{"compound": "KScMo2O8", "space_group": "P-3m1", "system": "(10-12) slab, outermost layer half a plane of O, subsurface half a plane of O and MoO2", "method": "DFT-r2SCAN", "vertical relaxation of surface oxygen (negative towards the centre of the slab) [Å]": -0.26}